{"formula": "CaZrPt2", "sg": "P4/mmm", "xc": "r2SCAN", "permittivity at 633 nm (ε1)": -3.7, "permittivity at 633 nm (ε2)": 12}
{"formula": "La2Pt4GaGe3", "sg": "P-4m2", "xc": "r2SCAN", "permittivity at 633 nm (ε1)": -3.1, "permittivity at 633 nm (ε2)": 11}
{"formula": "TmRh3B", "sg": "Pm-3m", "xc": "r2SCAN", "permittivity at 633 nm (ε1)": 14, "permittivity at 633 nm (ε2)": 27}
{"formula": "Mg2GaBi", "sg": "P4/mmm", "xc": "r2SCAN", "permittivity at 633 nm (ε1)": -10, "permittivity at 633 nm (ε2)": 17}